Computed values

harmonic transition-state theory on RPBE//rev-vdW-DF2 predicts that the reaction MoCl4* → MoCl3* + Cl* on Mo(321) precovered with 7.2 CH3 per nm² (1.11 nm² cell) (remark: the layer rearranges into a higher form than its reference, and a lower one may exist; an adsorbed state may be short-lived; the saddle has no imaginary mode on a rigid slab; the search may have missed a lower arrangement of the layer; may be too fast, as any rise to the separated fragments isn't counted) has a decadic logarithm of the forward rate coefficient in s⁻¹ at 200 °C of 9.0, a decadic logarithm of the forward rate coefficient in s⁻¹ at 300 °C of 9.7 and a decadic logarithm of the forward rate coefficient in s⁻¹ at 400 °C of 10.2.

harmonic transition-state theory on rev-vdW-DF2 gives the decomposition of surface-bound CFO to surface-bound CF and oxygen adatom on Rh(100) (remark: this method missed its lab check on barriers) a decadic logarithm of the forward rate coefficient in s⁻¹ at 200 °C of 1.8, a decadic logarithm of the forward rate coefficient in s⁻¹ at 300 °C of 3.8, a decadic logarithm of the forward rate coefficient in s⁻¹ at 400 °C of 5.2 and a log10(k_rev/s⁻¹) at 300 °C, per site at unit coverages of 2.1.